Formula; Space group; System; Method; Result
FrCdI3; C2/m; (001) surface, 6.1 Å film; DFT (PBEsol); γ_surf 0.05 J/m²
orthorhombic MgNb2S4; No. 58; (100) surface plane, 11.5 Å thin film; r2SCAN meta-GGA; "average nearest-neighbor distance ⟨dNN⟩ 2.461 Å; slab thickness between the outermost nuclei 10.75 Å; shortest interatomic distance d_min 2.415 Å"